PET-OMat-S (machine-learned potential) run on KLaTi2O6 [I-42m], -1% uniaxial strain along [001] finished: strain energy E_s = 0.928 meV atom⁻¹, σ (uniaxial, tension positive) = -2.440 GPa
LAK run on BaSr₂Sn₃O₉ [P3̄m1] (remark: doubtful) finished: reciprocal of the direction-averaged inverse hole effective mass = 1.066 m_e
HSEsol run on strontium titanate (SrTiO₃) [P4mm] finished: calculated band gap = 3.20 eV; vs measured: SrTiO3 (Pm-3m): band gap 3.2 eV (298 K)
LDA run on CdSiSeTe2 [R3m], -1.2% biaxial strain in the (0001) plane finished: calculated band gap = 0.00 eV
PBE run on tetragonal hafnium oxide, ε_biax = -0.8% in the (001) plane finished: strain energy E_s = 2.746 meV atom⁻¹, ⟨σ_∥⟩ (tension positive) = -4.694 GPa
LDA run on CdZn₂O₃ [P3m1] finished: ΔH_f = -1.50 eV/atom
LDA run on MnFe₂Ni₅ [C222], ε_biax = +1% in the (001) plane finished: D(E) averaged from about 0.2 eV below to about 0.2 eV above E_F = 1.069 states/eV per atom, near-E_F spin polarization = -27.07 %, maximum local spin moment = 2.678 μB
PBE run on Si2CGe [P3m1], +4.5% shear strain between [11-20] and [1-100] finished: D(E) averaged from about 0.4 eV below to about 0.4 eV above E_F = 0.190 states/eV per atom, strain energy E_s = 4.383 meV atom⁻¹, stress in shear = 2.212 GPa
PBE run on CuAu-ordered GaAlN₂ [P4̄m2] finished: crystallographic density D_x = 4.625 g/cm^3, average nearest-neighbor distance = 1.923 Å, lattice parameter a = 3.168 Å, lattice constant c = 4.462 Å, shortest interatomic distance involving Ga = 1.969 Å
PBE0@PBE run on zirconium disulfide (ZrS₂), nanosheet finished: calculated minimum vertical band gap = 3.522 eV
GW (G0W0 from PBE) run on GaAlN₂O₈ [C2], ε_biax = +1.6% in the (001) plane finished: calculated band gap = 6.94 eV
rev-vdW-DF2 run on SnSiNSb [P3m1], under 4 GPa finished: ΔV/V = -10.86 %
PBE run on Y₄P₂Te₃ [P4̄3m] finished: volume per atom = 37.0 Å³ per atom
PBEsol run on B2 NiSi [Pm-3m] (remark: doubtful: it includes the strain energy of another functional's geometry) finished: E − E(P213) = 122.2 meV atom⁻¹
SevenNet-l3i5+D3(BJ) (machine-learned potential) run on Ti₂N₂S [Cmc2₁] finished: shear modulus (VRH average) = 16.43 GPa, E_VRH = 43.16 GPa, Hill-averaged Poisson ratio = 0.314, aggregate compressional wave velocity V_P = 4.443 km/s, speed of sound (shear waves, polycrystal) = 2.316 km/s, Debye temperature from elastic constants = 300.7 K
PBEsol run on SbTaN₂O [Fmmm] (remark: doubtful: the gap is so narrow that the bands may be inverted) finished: average electron effective mass = 0.20 m_e